Calculated properties

Calculations on wurtz-stannite Ag2CdSiS4 with DFT (PBEsol) yield a formation energy per atom of -0.5 eV per atom. With optB88-vdW, we obtain for Ge7C in Pmm2 (remark: doubtful: it includes the strain energy of another functional's geometry) a formation energy per atom of 0.3 eV per atom. Calculations on Ca3TiN3 (calcium titanium nitride) in Cmcm with SCAN+rVV10 (remark: doubtful: it includes the strain energy of another functional's geometry) yield a formation energy per atom of -1.3 eV per atom. Calculations on CaZrN2 (calcium zirconium nitride) in P4/nmm with SCAN (remark: doubtful: it includes the strain energy of another functional's geometry) yield a formation energy per atom of -1.6 eV per atom. Calculations on Ti3NiRh2 intermetallic in P4/mmm with DFT-LDA yield a formation energy per atom of -0.6 eV per atom. Calculations on LiLa2AuO2S2 in P-4m2 with r2SCAN meta-GGA yield a formation energy per atom of -2.5 eV per atom. With r2SCAN+rVV10, we obtain for ZrPt2S2Se4 in P3m1 (remark: doubtful: it includes the strain energy of another functional's geometry) a formation energy per atom of -0.9 eV per atom. With WC, we obtain for TlICl6 in R-3m a formation energy per atom of -0.5 eV per atom.